Computed values

Q: What does r2SCAN+U give for Cu3GaO6 (Ibca)?
A: The theoretical density is 5.97 g/cm³.

Task: estimate the r2SCAN+rVV10 result for triclinic HoGaBr₆ (No. 2).
Answer: E_form -1.5 eV/atom

Task: estimate the r2SCAN result for cubic Zr₂MoAl (No. 225).
Answer: cell volume per atom 19 Å³/atom

Task: estimate the PBEsol result for orthorhombic CrTh₂N₃ (No. 71).
Answer: maximum on-site magnetic moment 1.67 Bohr magnetons, net magnetization 0.00 T, absolute spin polarisation at the Fermi level 0.00 % and ferromagnetic stabilization energy relative to the lowest competing magnetic order -159 meV per magnetic atom